methylated amorphous SiO2 (a model of SiOCH), with 2.8 Si-CH3 and 1.4 OH per nm², reaction O-H* + SiMe2(C2H4CF3)(NMe2) → O-SiMe2(C2H4CF3)* + HNMe2 (SiMe2(C2H4CF3)(NMe2) = (dimethylamino)dimethyl(3,3,3-trifluoropropyl)silane), 1.45 nm² cell by r2SCAN+rVV10 (remark: one patch of a glass that a learned potential made; the slab may have a lower form) → q<sub>Bader</sub> of the reacting O atom at the transition state -1.59 e, q<sub>Bader</sub> of the reacting H atom at the transition state 0.51 e, q<sub>Bader</sub> of the reacting Si atom at the transition state 2.97 e, q<sub>Bader</sub> of the reacting N atom at the transition state -1.37 e
hydroxylated monoclinic ZrO2(-111), with 4.5 bridging OH per nm², reaction O-H* + HfCp(NMe2)3 → O-Hf(C5H5)(NMe2)2* + HNMe2 (HfCp(NMe2)3 = (cyclopentadienyl)tris(dimethylamido)hafnium), 1.33 nm² cell by r2SCAN+rVV10 → q<sub>Bader</sub> of the reacting O atom at the transition state -1.31 e, q<sub>Bader</sub> of the reacting H atom at the transition state 0.58 e, q<sub>Bader</sub> of the reacting Hf atom at the transition state 2.43 e, q<sub>Bader</sub> of the reacting N atom at the transition state -1.23 e
amorphous Al2O3 with 7.2 OH per nm², reaction O-H* + MoO2Cl2 → O-MoO2Cl* + HCl at a full inhibitor layer of isopropanol (bound by iPrOH + OH* → C3H7O* + H2O; 3.6 per nm²), 1.11 nm² cell by r2SCAN+rVV10 (remark: one patch of a glass that a learned potential made; the slab has a lower form) → q<sub>Bader</sub> of the reacting O atom at the transition state -1.50 e, q<sub>Bader</sub> of the reacting H atom at the transition state 0.50 e, q<sub>Bader</sub> of the reacting Mo atom at the transition state 2.57 e, q<sub>Bader</sub> of the reacting Cl atom at the transition state -0.60 e
amorphous HfO<sub>2</sub> with 6.7 OH/nm², reaction [C5H7O2]* + HfCp2Me2 → Me* + [C5H7O2]Hf(C5H5)2Me* (HfCp2Me2 = bis(cyclopentadienyl)dimethylhafnium) at a full inhibitor layer of acetylacetone (enol) (bound by Hacac + OH* → C5H7O2* + H2O; 3.3 per nm²), slab cell with a surface area of 1.19 nm² by r2SCAN+rVV10 (remark: an unconfirmed saddle; one patch of a glass that a learned potential made) → q<sub>Bader</sub> of the reacting O atom at the transition state -1.30 e, q<sub>Bader</sub> of the reacting C atom at the transition state -0.58 e